Computed values

formula & system & method & remark & result \\
\hline
β-Si3N4 (0001) surface with NH2 and NH densities of 6.0 and 6.0 nm⁻², respectively & reaction N-H* + HfCl4 → N-HfCl3* + HCl (first ligand exchange), 1.50 nm² cell & HSE06-D3(BJ)//r2SCAN+rVV10 & not checked against measurements & ΔE_ads before reaction (negative if bound) -1.53 eV \\
bare germanium (001) wafer surface, 2×1 reconstructed & reaction Si2Cl6(g) → Si2Cl5* + Cl* (dissociative adsorption; the two halves go to facing atoms of two dimer rows) at whichever two nearby dimer atoms give the lowest path (bare Ge and bare Ge), 2.56 nm² cell & HSE06-D3(BJ)//r2SCAN+rVV10 & not checked against measurements & ΔE_ads before reaction (negative if bound) -1.01 eV; reaction energy from separated reactants to product -1.78 eV; E(product, best site found) − E(separated reactants) -2.29 eV \\
H-covered GaN(0001)-2×2 with N adatoms & reaction SiH2Cl2(g) + H* → SiH2Cl* + HCl(g) (exchange with a surface group; the molecule's Cl atom bonds to the surface group's H atom, and the rest of the molecule stays on the surface) at a surface N adatom, 1.05 nm² cell & rev-vdW-DF2//r2SCAN+rVV10 & not checked against measurements & ΔE_ads before reaction (negative if bound) -0.30 eV; energy change on going from the separated reactants to the separated products -0.01 eV; ΔE_rxn from the separated reactants to the adsorbed products, prior to desorption -0.37 eV; energy required to desorb the gaseous product 0.37 eV \\
otherwise saturated Cl/Si(001)-(2×1) surface & reaction Ga(CH3)3(g) → Ga(CH3)2* + CH3* (dissociative adsorption) at the two atoms of one dimer (bare Si and bare Si), 2.36 nm² cell & HSE06-D3(BJ)//r2SCAN+rVV10 with a ωB97M-V cluster correction & not checked against measurements & pre-reaction adsorption energy (negative = energetically favorable) -1.29 eV; reaction energy ΔE (separated reactants → product) -3.17 eV \\